Crystal & Space group & System & Method & Result \\
\hline
Mo₂WN₃ & P6̄m2 & - & PET-OMat-S (machine-learned potential) & lowest optical phonon at the zone centre (negative if imaginary) 77.17 cm⁻¹ \\
NiAl₂ & P3̄m1 & - & SevenNet-0 (machine-learned potential) & lowest optical phonon at the zone centre (negative if imaginary) 170.7 cm⁻¹ \\
fluorite-type Al₂Cu & - & - & EAM (force field) & lowest optical phonon at the zone centre (negative if imaginary) 223.2 cm⁻¹ \\
Zr₃N₂ & R3m & - & PET-OMat-S (machine-learned potential) & lowest optical phonon at the zone centre (negative if imaginary) 96.10 cm⁻¹ \\
ZrTi5C2N2 & C2 & - & GFN1-xTB (tight binding) & lowest optical phonon at the zone centre (negative if imaginary) 134.2 cm⁻¹ \\
Zr₄Nb₂CN₅ & Pm & - & SevenNet-l3i5 (machine-learned potential) & lowest optical phonon at the zone centre (negative if imaginary) 100.9 cm⁻¹ \\
RbKAl₂F₈ & Cmmm & - & PBEsol & lowest optical phonon at the zone centre (negative if imaginary) -34.01 cm⁻¹; mean electronic relative permittivity 2.065; long-wavelength refractive index (mean over directions) 1.437 \\
L12 PdAu₃ & - & -1.5% axial strain in the [001] direction & EAM (force field) & lowest optical phonon at the zone centre (negative if imaginary) 82.38 cm⁻¹ \\